First-principles data

According to hybrid DFT (HSE06), the Zr self-interstitial in monoclinic ZrO2 (charge +3, spin 1/2, about C1 symmetry, nucleus: Zr with 7 O at 2.03 to 2.38 Å and 1 Zr at 2.57 Å, part of the defect and with the most spin) (remark: hardly checked against measurements for such a metal; much of the isotropic part may be the PAW potential's error; the isotropic part is numerically unsure by about 3 MHz; the orbital term is left out, and may be large; the isotropic part lacks core polarization) has a ⁹¹Zr isotropic hyperfine coupling constant of 37.7 MHz.